DFT results

At the HSE06 hybrid DFT level, an In vacancy near the interface of Al2O3 on In-terminated InP(001) (9.4 Å into the InP from interface 2, the lower cation-terminated (001) face of InP against Al2O3, at a site bonded to 4 P) (remark: one site in one model; the defect moves or rebonds away from this site; this method missed its lab check) shows an isotropic hyperfine coupling constant A_iso of the 115In nucleus with the most spin density, charge state 0 of 2828.1 MHz. At the DD-RSH-CAM level, Rh on B's site in BN (space group F-43m) shows an E_ZPL (hole capture, initial charge -1) of 3.66 eV, a relaxation energy for hole capture in charge state -1 of 0.39 eV, a mean energy of the phonons coupled to hole capture by a centre of charge -1 of 155 meV, a lower bound to the Huang-Rhys S factor for hole capture at a centre in charge state -1 of 2.5, a classical barrier for nonradiative hole capture in charge state -1 of 6.80 eV and an E_em (radiative h⁺ capture, initial charge -1) of 3.27 eV. At the r²SCAN with semicore states level, a Ga atom (bonded to 4 O at 1.82 to 1.89 Å) in amorphous In-Ga-Zn-O (In:Ga:Zn = 2:1:3) (pristine structure from quench run 5) (remark: such values missed their lab check; a learned potential made the glass; the sign means little, as η is near 1) shows a gallium-71 quadrupolar coupling C_Q of -16.2 MHz. According to r²SCAN+rVV10, a vacuum-separated HfO2 (011) slab containing 8 cation planes and constructed from the non-centrosymmetric orthorhombic structure (space group Pca2_1) (polar c axis, 3 NH substituting for O per face in a 37 Å² surface cell) (remark: not checked against measurements; the bare film is only metastable; it may have no barrier to the lower form; sensitive to the arrangement of H; only metastable) has a change in ionization potential relative to the bare film (from the bulk VBM, averaged over both surfaces) of -1.00 eV. According to r2SCAN meta-GGA, a fluorine interstitial defect paired with germanium substituting for gallium in GaN (charge 0, Cs symmetry, local vibrational mode: the 2nd highest of 8 found about its light atoms) (remark: further local modes may be missing) has a harmonic wavenumber of 800 cm⁻¹. According to HSE06-D3(BJ)//r²SCAN+rVV10, the etch step (*Si)CH3 + H(g) → *Si• + CH4(g) (H• breaking the last C-Si back bond, from the C side; once the site has reacted with 2 H2) on 4H-SiC(000-1), with one H on each top C atom (0.98 nm² cell) (remark: not checked against measurements; may include the relief of strain in an etched pit; on the hexagonally stacked one of this polytype's two terraces) has an overall reaction energy (isolated reactants to isolated products) of -2.50 eV, a ΔE (separated reactants → adsorbed products) of -2.69 eV and an energy required to desorb the volatile reaction product of 0.20 eV. At the r²SCAN+rVV10 level, a free-standing (001) film of 6 cation layers cut from polar orthorhombic (Pca21) Hf0.5Zr0.5O2 (polar axis c, Hf and Zr in alternate planes, with 1 × (O replaced by 2 Cl) on each face per 26 Å² cell, faces named by its polarization as cut) (remark: not checked against measurements; the film left that phase as it relaxed, and what it became depends on the search; the k-mesh can miss a band edge) shows a calculated E_gap (counting any surface states) of 3.74 eV. According to rev-vdW-DF2//r²SCAN+rVV10, the reaction O-Sb(OEt)2* + Te(SiMe3)2 → O-Sb(OEt)(Te(SiMe3))* + SiMe3(OEt) (ligand swap with a co-reactant; following O-H* + Sb(OEt)3 → O-Sb(OEt)2* + EtOH; the grafted Sb is bonded to one O of the surface) on α-cristobalite SiO2(101) with single silanols (one OH per surface Si) at 4.9 per nm² (A = 1.63 nm² per surface cell) (remark: not checked against measurements; includes a rearrangement after desorption) has an overall reaction barrier, maximum energy rise from any state to a subsequent state, including product desorption of 0.88 eV. At the HSE06 ΔSCF on r²SCAN+rVV10 geometries level, a C atom (in C3H8N; bonded to 3 H and N) of reacted Hf(NEtMe)4 (split into C9H24HfN3 (on Al and N) and C3H8N (on Al)) on pristine AlN (10-10) facet (θ = 0.59 nm⁻²) (remark: its lab check passed, but had no case like this; other products may be lower) shows a C 1s binding energy (referenced to the vacuum level of the adsorbate-free surface, calibrated to one measured line) of 290.31 eV. At the HSE06 hybrid DFT level, a tantalum interstitial defect in α-Al2O3 (total magnetic moment 1 μB for q = 0 and 2 μB for q = -1, metastable configuration at q = 0) (remark: one charge is never the lowest (negative U); the spin is unsure; from an extrapolated curve; such values missed their lab check) shows a Franck–Condon shift d_FC in charge state -1, from the geometry of charge state 0 of 2.48 eV. According to r²SCAN+rVV10//rev-vdW-DF2, CH3OH* dissociating to CH2OH* + H* on Ru(10-15) at 1.2 chd/nm² (1.69 nm² cell, chd: 1,3-cyclohexadiene) (remark: not checked against measurements) has an energy of reaction with all species adsorbed separately of -0.36 eV. At the HSE06 hybrid DFT level, a hydrogen interstitial defect paired with the silicon vacancy in beta-Si3N4 (total magnetic moment 0 μB for q = +1 and 1 μB for q = 0, metastable configuration at q = 0) (remark: the same atoms are lower as another defect; such energies were too low in their lab check) shows an E_em^vert (e⁻ capture, initial q = +1) of 2.81 eV, a Franck-Condon photoionization energy for electron release from charge 0 of 5.52 eV, a vertical emission energy for recombination of a valence band hole with the defect in charge state 0 of 0.25 eV and a Franck-Condon photoionization energy for hole release from charge +1 of 2.96 eV. At the RPBE on rescaled rev-vdW-DF2 geometries level, Si-terminated C49-TiSi2(021) with one Ti atom 1.3 Å below the surface replaced by Ta (axes a < c < b) (remark: the same calculation in rev-vdW-DF2 missed its lab check on pure metals; the real surface would probably be partly covered by its own adatoms) shows a substitutional formation energy E_form (Ta supplied by solid tantalum, Ti removed to solid titanium) of 0.44 eV and an energy of segregation from the corresponding site 4.5 Å deep to this site (negative if favorable) of -0.09 eV. According to r2SCAN meta-GGA, a carbon interstitial defect in TaN (space group P-62m) (energetically preferred kick-out site, C on the N site with the N atom pushed off-lattice, C coordinated by 5 Ta) has a C vibrational energy ħω (lowest of three modes, frozen host lattice) of 84 meV, a second-lowest of the three local vibrational mode energies of C (host atoms fixed) of 86 meV and a highest vibrational mode energy ħω of C (host atoms fixed) of 93 meV. At the r2SCAN meta-GGA level, an O atom (bonded to 2 In and 2 Zn; 3.22 Å from the defect) (the higher in coupling of 2 such) at an O vacancy holding two H (charge 0; as two H on metals; the missing O was bonded to 2 In and 1 Zn; nearest metals Zn at 2.0 Å, In at 2.1 Å, Zn at 2.9 Å, In at 3.1 Å and Zn at 3.4 Å) in amorphous In-Ga-Zn oxide (In:Ga:Zn = 2:1:2) (remark: such values missed their lab check; a learned potential made the glass; includes a lasting rearrangement of the glass) shows a ¹⁷O quadrupolar coupling constant C_Q of 3.73 MHz and an electric field gradient asymmetry parameter of 0.69. According to rev-vdW-DF2//r²SCAN+rVV10, the reaction OH(surface) + HBr(g) → Br(surface) + H2O(g) on hydroxylated bixbyite Y2O3(111) surface bearing 3.1 bridging OH/nm², after 1.0 OH/nm² were substituted by Br (surface area of 1.94 nm² per cell) (remark: not checked against measurements) has a ΔE_r averaged over coverage from 0 to this value of -1.08 eV and a mean reaction energy between 0.5 nm⁻² and this coverage of -1.06 eV. According to harmonic transition-state theory on RPBE//rev-vdW-DF2, the transfer of one hydrogen atom from AlH(CH3)2* to the surface, leaving Al(CH3)2*, on Cl-modified Al3Sc(111) (Al/Sc-terminated, 8.6 preadsorbed Cl/nm²) (in-plane cell area 1.16 nm²) (remark: the saddle has no imaginary mode on a rigid slab; the layer rearranges into a higher form than its reference, and a lower one may exist; any barrier to entering the layer is left out) has a log10(reaction probability per collision from the gas) at 300 °C, site blocking by the layer ignored of -3.9. According to HISS, a Ge monovacancy in the vicinity of the Si0.75Ge0.25(110)/SiO2 interface with Si0.75Ge0.25 epitaxially strained to Si (4.6 Å from the interface 2 plane, in Si0.75Ge0.25, coordinated to 4 Si) (remark: one site in one model; the defect moves or rebonds away from this site; the same calculation in HSE06 missed its lab check) has a Fermi level position above the Si0.75Ge0.25 VBM where the stable charge state changes between +1 and -2 of 0.66 eV. At the r2SCAN meta-GGA level, a dangling bond on a Ge atom back-bonded to three Ge atoms, with H added, near the interface between SiO2 and Ge(001) (1.0 Å deep in Ge, measured from interface 2) (remark: one site in one model; this method missed its lab check) shows a Ge–H separation at charge state 0 of 1.520 Å, a harmonic Ge–H stretching wavenumber in charge state 0 of 2157 cm⁻¹, a Ge-H stretching-mode wavenumber including anharmonicity, charge state 0 of 2091 cm⁻¹, a harmonic Ge-D bond-stretching wavenumber, charge state q = 0 of 1536 cm⁻¹ and a Ge-D stretch frequency including anharmonicity, defect charge 0 of 1503 cm⁻¹. According to LAK on r²SCAN geometries, an O atom (bonded to 3 Ga at 1.85 to 2.05 Å) in amorphous Ga-Zn oxide (Ga:Zn = 5:1) (defect-free, quenched sample 5) (remark: such values missed their lab check; a learned potential made the glass) has a ¹⁷O quadrupolar coupling constant C_Q of 5.48 MHz. At the optB86b-vdW on r²SCAN geometries level, zinc substituting for niobium in NbAl3 (space group I4/mmm) (remark: not checked against measurements) shows a Zn impurity formation energy, referenced to bulk Zn and bulk Nb of 2.87 eV. According to HSE06 ΔSCF on r²SCAN+rVV10 geometries, a C atom (bonded to 2 F and C, and to O of the surface) of intact adsorbed hexafluorobutadiene on pristine MgO (100) facet (θ = 0.71 nm⁻²) (remark: not checked against measurements; at best metastable, as a reacted form is lower; less sure, as electrons probably drifted into a level that the hole pulls down) has a C 1s XPS chemical shift referenced to the C atom bonded to C and 2 F in the free C4F6 molecule of -0.71 eV. According to ωB97M-V/C-PCM//B3LYP-D4, the aqueous cleavage of the Si-Si bond of SiF3-SiH2CH3 (a cluster model of carbon-doped silicon) by water (pure water, 3 explicit water molecules added, via the associative pathway) (remark: this method missed its lab check) has a ΔG(separated reactants → reactant complex) at 25 °C of 22.9 kJ/mol, a ΔG of TS1 for Si-O bond formation at 25 °C with respect to the separate reactants of 25.6 kJ/mol, a relative free energy ΔG of the adduct IM1 at 25 °C (separated reactants taken as zero) of 28.2 kJ/mol, a Gibbs free energy change ΔG on going from the separated reactants to the second TS (Si–O bond formation) at 25 °C of 47.8 kJ/mol, a ΔG(separated reactants → adduct Int2) at 25 °C of 44.3 kJ/mol and a Gibbs energy of the third transition state relative to the separated reactants (Si-Si breaks and H transfer, 25 °C) of 138.5 kJ/mol. At the LDA on r²SCAN+rVV10 geometries level, an MFM capacitor at V = 0 (film: Pca21 ZrO2 (001), both electrodes: W (110)) (8 cation planes thick, bcc W strained to fit the film, abrupt single-domain model, polarization counted from cubic fluorite, with 1 O added for each outermost cation at its top interface) (remark: not checked against measurements; such voltages were far off in lab checks, mostly with the wrong sign) shows a built-in potential at zero displacement field (top minus bottom electron barrier) of -0.11 V.